First-principles data

PBE0-D3(BJ)//ωB97X-D3(BJ) predicts that the electron-induced heterolytic cleavage FCN → CN⁺ + F⁻ in the gas phase (parent molecule: cyanogen fluoride) (remark: not checked against measurements) has a thermochemical onset at 0 K of 16.10 eV. r2SCAN-D4//ωB97X-D3(BJ) predicts that the gas-phase ion-pair formation e⁻ + NbMe2 → NbMe⁺ + CH3⁻ + e⁻ (remark: not checked against measurements) has a thermochemical onset at 0 K of 9.54 eV. r2SCAN-D4//ωB97X-D3(BJ) predicts that the gas-phase dissociative electron attachment e⁻ + GeCl3(NMe2) → GeCl2(NMe2)⁻ + Cl (remark: not checked against measurements) has a thermochemical onset at 0 K of 0.77 eV. CCSD(T)//ωB97X-D3(BJ) predicts that the gas-phase dissociative ionization e⁻ + Co(CO)3 → Co(CO)2 + CO⁺ + 2 e⁻ (remark: not checked against measurements; some of this molecule's thresholds have a large triples correction; spin-contaminated) has a thermochemical onset at 0 K of 15.23 eV. r2SCAN-D4//ωB97X-D3(BJ) predicts that the NH3⁺ + GaH + 2e⁻ fragmentation channel of gas-phase GaH(NH3) under electron impact (remark: not checked against measurements) has a thermochemical onset at 0 K of 10.40 eV. CCSD(T)//ωB97X-D3(BJ) gives the electron-induced heterolytic cleavage Ga(O)H → GaH⁺ + O⁻ in the gas phase (remark: not checked against measurements) a thermochemical onset at 0 K of 11.52 eV. r2SCAN-D4//ωB97X-D3(BJ) predicts that the gas-phase electron-impact dissociative ionization e + GeH3(CF3) → GeH2(CF3)⁺ + H + 2e (remark: not checked against measurements) has a thermochemical onset at 0 K of 12.00 eV. PBE0-D3(BJ)//ωB97X-D3(BJ) predicts that the gas-phase dissociative electron attachment e⁻ + Ir(Me-amd)(CO) → Ir(Me-amd)⁻ (rearranged) + CO (Me-amd: N,N'-dimethylacetamidinato) (remark: not checked against measurements; includes a large, rough spin-orbit shift) has a thermochemical onset at 0 K of 2.62 eV. r2SCAN-D4//ωB97X-D3(BJ) predicts that the electron-induced dipolar dissociation of gaseous W(CO)2(NO) into W(CO)2⁺ and NO⁻ (remark: not checked against measurements; a ground state's spin is unsure) has a thermochemical onset at 0 K of 10.87 eV. ωB97M-V//ωB97X-D3(BJ) predicts that dissociative electron ionisation of an isolated GeH3 molecule giving neutral GeH2, H⁺ and 2 outgoing electrons (remark: not checked against measurements) has a thermochemical onset at 0 K of 15.81 eV. CCSD(T)//ωB97X-D3(BJ) gives the gas-phase dissociative ionization e⁻ + TeCl(NHMe) → TeCl + NHMe⁺ (rearranged) + 2 e⁻ (remark: not checked against measurements) a thermochemical onset at 0 K of 8.17 eV. r2SCAN-D4//ωB97X-D3(BJ) gives the gas-phase electron-impact dissociative ionization e + In(SiCl3)Cl2 → In(SiCl3)Cl⁺ + Cl + 2e (remark: not checked against measurements) a thermochemical onset at 0 K of 10.89 eV. B2GP-PLYP-D3(BJ)//ωB97X-D3(BJ) predicts that the gas-phase ion-pair formation e⁻ + HfHF → HfF⁺ + H⁻ + e⁻ (remark: not checked against measurements) has a thermochemical onset at 0 K of 9.19 eV. ωB97M-V//ωB97X-D3(BJ) gives the gas-phase dissociative electron attachment e⁻ + Ir(SiH3)(CO)3 → Ir(CO)3 + SiH3⁻ (remark: not checked against measurements) a thermochemical onset at 0 K of 1.79 eV. CCSD(T)//ωB97X-D3(BJ) predicts that the gas-phase ion-pair formation e⁻ + SnH2(NCMe) → SnH2⁻ + MeCN⁺ + e⁻ (NCMe: acetonitrile) (remark: not checked against measurements) has a thermochemical onset at 0 K of 11.54 eV. r2SCAN-D4//ωB97X-D3(BJ) gives the gas-phase electron-impact dissociative ionization e + TiF2(OH)2 → TiF(OH)2⁺ + F + 2e (remark: not checked against measurements) a thermochemical onset at 0 K of 13.73 eV.